[r²SCAN] Cu₃AsS₄ (Pmn2₁), Mn replacing As, sublattice concentration 1/4: unit-cell edge length a = 7.368 Å, lattice parameter b = 6.386 Å, lattice parameter c = 6.128 Å, ⟨d⟩ from the doped site to its 4 NNs = 2.250 Å, volume change per atom = -0.404 %
[r²SCAN] barium tantalum oxide Ba₄Ta₂O₉ (P6₃/m), In replacing Ta, sublattice concentration 1/4: substitutional energy = 9.97 eV
[r2SCAN-L] hafnium platinum germanide HfPtGe (P6̄2m), (101̄0) slab, 17.4-Å-thick slab: electronic DOS in a window of about ±0.2 eV centered on the Fermi energy = 0.525 states/eV per atom
[r²SCAN] Cs₂Ba₃Cu₂Sb₂S₁₀ (P1̄), Ge replacing Sb, sublattice concentration 1/4: substitutional energy = 0.53 eV
[HSE06] B20 PtAl (P2₁3), Ru replacing Pt, sublattice concentration 1/16: electronic DOS in a window of about ±0.4 eV centered on the Fermi energy = 0.276 states/eV per atom
[RS-DDH] strontium aluminum niobium oxide SrAlNbO₅ (C2/c): calculated largest spacing between adjacent energy levels near the Fermi level = 5.529 eV, calculated E_LUMO − E_HOMO = 5.529 eV
[LDA] Pb3S2Se (C2/c), (010) surface, 19.0 Å film (remark: doubtful: the gap is so narrow that the bands may be crossed or inverted): calculated energy gap = 0.11 eV
[PBEsol] La2InGe (Amm2), (010) surface, 6.9 Å film (remark: doubtful: the cell's symmetry or starting geometry may have kept it from a lower structure): surface energy = 1.15 J/m^2
[r2SCAN+rVV10] wurtzite-derived Mg₂PN₃, Se replacing P, sublattice concentration 1/6: total magnetic moment per cell = 1 Bohr magnetons, max. atomic spin moment ms = 0.353 Bohr magnetons
[PBEsol] Ba2Sr2Ca3 (P-1) (remark: without LO-TO splitting): highest-frequency Γ mode without LO–TO splitting = 125 cm^-1
[r²SCAN] skutterudite EuFe₄Sb₁₂, neutral Fe interstitial, 34-atom supercell, referenced to the pure elements (remark: not the ground state; doubtful): formation energy E_f = 0.31 eV
[r²SCAN] Nb-Au compound NbAu (Cmme): electronic DOS in a window of about ±0.4 eV centered on the Fermi energy = 0.609 states/eV per atom
[HSE12s] calcium gold arsenide CaAuAs (P6̄m2), (112̄0) slab, 15.2-Å-thick slab: E_vac − EF = 3.89 eV
[PET-OMat-S (machine-learned potential)] Sc-Pd-Au-Cu compound ScPdAuCu (I4̄m2), Ag replacing Pd, sublattice concentration 1/8: substitutional energy = 1.16 eV
[r²SCAN] vanadium carbide V₄C₃ (Cmmm), neutral C vacancy (site 1 of 2), 28 atoms per supercell: average nearest-neighbor outward relaxation at the defect site = 0.020 Å, maximum displacement of a host atom from its unrelaxed position = 0.078 Å
[PET-OMAD-S (machine-learned potential)] Ca-Au-Ag compound Ca₆AuAg (I4/mmm), neutral H in an interstitial position, 32-atom supercell, referenced to the pure elements: formation energy E_f = -0.79 eV